r2SCAN meta-GGA run on Li1 N3 Zr2 (C2/c) finished: r2SCAN electronic dielectric constant = 8.93
r2SCAN meta-GGA run on Cd3 Pt5 (Pmmm) finished: magnetization M = 0.00 Bohr magnetons per atom
r2SCAN meta-GGA run on Ga1 Ge2 Pt2 (P63/mmc) finished: bulk elastic modulus = 139 GPa
optB86b-vdW run on Bi1 Th1 (P4/nmm), (0 0 1) facet finished: surface energy γ = 0.60 J/m2
r2SCAN+rVV10 run on Be1 Cd1 P8 Zn2 (C2) finished: D_calc = 3.55 g cm⁻³, decomposition energy ΔEd (compound minus competing phases) = 29 meV per atom, atomization energy per atom = 3.35 eV/atom
r2SCAN meta-GGA run on Al1 Hf1 N4 Ta1 (P4122), (1 1 1) facet finished: surface energy γ = 1.87 J/m2
r2SCAN meta-GGA run on Li3SbO4 (lithium orthoantimonate) (I-43m) finished: calculated E_gap = 3.43 eV
r2SCAN meta-GGA run on MoSi (P213) finished: magnetization M = 0.00 Bohr magnetons per atom